First-principles data

When Rh₂CoFe₂Mn (P3̄m1, #164) is calculated with DFT (r2SCAN), the total magnetic moment per atom is 2.32 μB per atom.
When Cr₄Fe₉Mg₃O₂₄ (P1, #1) is calculated with DFT (r2SCAN), the theoretical density is 4.57 g/cm³ and the E_coh is 5.22 eV/atom.
When Ni7O8 (Fm-3m) is calculated with DFT (r2SCAN), the site magnetic moment (max.) is 1.57 μ_B, the saturation magnetization is 0.00 T and the energy advantage of parallel spin alignment over the best alternative arrangement is -168 meV per magnetic atom.
We ran DD-r2SCANH with spin-orbit coupling on AuLu₂NaO₄ (P3̄m1, #164) and found that its difference between the lowest direct and fundamental band gaps (E_dir − E_g) in DD-r2SCANH is 0.00 eV.
We ran r2SCAN+rVV10 on TiSrNF₃ (Cmc2₁, #36) and found that its cell volume per atom is 13.2 Å³ per atom.
We ran DFT-PBE on BiScGd (I4/mmm, #139) and found that its site magnetic moment (max.) is 7.19 μ_B, its saturation magnetization is 1.16 T, its spin polarization ratio at the Fermi energy (absolute value) is 27 % and its energy advantage of parallel spin alignment over the best alternative arrangement is 15 meV per magnetic atom.
We ran DFT (r2SCAN) on CdLi₂SiS₄ (I4̄, #82) and found that its optical dielectric constant calculated with r2SCAN is 4.34.
When Cd₄RbAs₃ (P4/mmm, #123) is calculated with r2SCAN+rVV10, the theoretical band-gap energy is 0.40 eV.